DFT results

CdGaAsS in R3m was studied in DFT (r2SCAN), where its direction-averaged hole mass mh (harmonic mean) equals 0.150 mₑ.
Within DFT (r2SCAN), RbZn₂BO₃Br₂ in R32 is found to have a direction-averaged hole mass mh (harmonic mean) of 2.129 mₑ.
Within hybrid DFT (HSE06), Cs₃Ag₂Cl₂Br₃ in I4/mmm is found to have a direction-averaged hole mass mh (harmonic mean) of 1.277 mₑ.
TiSi₃C₄ in P4̄m2 was studied in GFN1-xTB (tight binding), where its direction-averaged hole mass mh (harmonic mean) equals 1.223 mₑ, its Voigt–Reuss–Hill shear modulus equals 85.69 GPa, its Young's modulus (Voigt–Reuss–Hill average) equals 222.7 GPa, its elastic tensor component C11 equals 362.7 GPa and its elastic tensor component C12 equals 75.32 GPa.